Calculated properties

We ran RPBE on rescaled r2SCAN geometries on a freestanding 0.57 nm thick membrane with (001) surface orientation, made of tantalum monophosphide in I41md, No. 109 (asymmetric slab of 4 atomic layers, ordered Cl adlayer (9 atoms/nm²) on the Ta-terminated top surface) (remark: not checked against measurements) and found that its adsorption energy per Cl atom (against ½ Cl2, negative if bound, without zero-point energy) is -3.09 eV.